Calculated properties

cuprite Cu2O, substitutional Cl impurity at the O site paired with a substitutional Zn impurity at the Cu site, charge 0, atom: Cl with 5 Cu at 2.18 to 2.71 Å, part of the defect by r2SCAN ΔSCF (remark: such values missed their lab check, which had only other elements) => Cl 2p XPS chemical shift vs. Cl on the O site (q = +1) -3.26 eV, initial-state contribution to the Cl 2p core-level shift relative to substitutional Cl on the O site in charge state +1 -3.12 eV, Cl 2p XPS shift due to final-state effects (referenced to chlorine substituting for oxygen in the +1 charge state) -0.14 eV